| compound | space group | case | theory | ionisation energy [eV] |
|---|---|---|---|---|
| LaCuO3 (010) | Ama2 | 12.7 Å thin film | hybrid DFT (HSE06) | 5.7 |
| SrH4N2 (001) | I41/amd | 5.5 Å thin film | PBEsol+D3(BJ) | 3.9 |
| aragonite CaCO3 | Pnma | (001) surface, 4.0 Å film | DFT-PBEsol | 5.5 |
| Pd3NiSe8 | C2/m | 2D form, 1L | DFT-PBEsol | 5.3 |
| MgAgCl3 | P-31m | (10-10) surface, 17.0 Å film | DFT (r2SCAN) | 7.5 |
| Ca2HfO4 (100) | Pbam | 5.7 Å thin film | DFT (r2SCAN) | 5.2 |
| In4GaP3As2 | Imm2 | (100) surface, 4.1 Å film | DFT-PBEsol | 5.3 |
| Sn2Te5 (100) | C2/m | 5.8 Å thin film | TM | 4.7 |
| Pb2CdSTe2 (10-10) | P-3m1 | 11.3 Å thin film | DFT-PBEsol | 4.5 |
| SrAuBi (110) | F-43m | 7.5 Å thin film | DFT (r2SCAN) | 4.0 |
| ordered Cd0.6Zn0.4Se0.2Te0.8 (100) | I-4m2 | 4.4 Å thin film | DFT-PBEsol | 5.2 |
| VHfTaO6 (100) | P42nm | 4.7 Å thin film | hybrid DFT (HSE06) | 6.4 |